gaseous GeCpCl3, name: trichloro(cyclopentadienyl)germane
functional: G0W0@ωB97X-D3(BJ)//ωB97X-D3(BJ)
remark: not checked against measurements
binding energy of occupied level 15, counted from the highest, with levels of like energy grouped: 22.9 eV
binding energy of occupied level 16, counted from the highest, with levels of like energy grouped: 23.1 eV
binding energy of occupied level 17, counted from the highest, with levels of like energy grouped: 25.0 eV
binding energy of occupied level 18, counted from the highest, with levels of like energy grouped: 26.1 eV
binding energy of occupied level 19, counted from the highest, with levels of like energy grouped: 27.2 eV

transition state of the gas-phase ligand metathesis of Co(CH2CHCH2)(CO)3 with AlH(CH3)2 yielding CoH(CO)3 and Al(CH2CHCH2)(CH3)2, on the S = 0 spin surface
functional: ωB97X-V
distance between the Al and C atoms of the bond being made: 2.55 Å
MBO of the forming Al–C bond: 0.26

amorphous phase of In-Ga-Zn-O with 2:1:2 cation stoichiometry, O atom (bonded to 3 In and 1 Zn; 2.74 Å from the defect) at an O vacancy (charge +2; the missing O was bonded to 1 In and 3 Zn; nearest metals Zn at 1.9 Å, Zn at 2.4 Å, Zn at 2.4 Å, In at 2.6 Å and Zn at 3.1 Å)
functional: DFT-r2SCAN
remark: not checked against measurements; a learned potential made the glass; without the cell's charged background, about 0.2 eV higher per unit of positive charge; with the core hole its sign may differ
O 1s binding energy shift in the initial-state approximation, relative to the O mean in the pristine film: 1.00 eV
ΔEB(O 1s, initial state) with respect to the same site in the defect-free cell: 0.53 eV

a free-standing (001) film of 6 cation layers cut from monoclinic (P21/c) Hf0.5Zr0.5O2, Hf and Zr in alternate planes, 2×1 cell, bare, doped with 2 Gd for Hf and 1 O vacancy per 53 Å² cell, dopants in the outermost cation layer at the face with the lower vacuum level before doping
functional: one-shot HSE06 on r2SCAN+rVV10 orbitals and geometries
remark: not checked against measurements
dopant formation energy with bixbyite Gd2O3 as source and monoclinic HfO2 as sink: -0.170 eV per Gd